First-principles data

When the V_Cu^{×} defect in Ti3Cu2O [P4_132, #213] (24-atom cell) is calculated with PBEsol, the DOS near EF (about ±0.4 eV) is 0.964 states/eV per atom.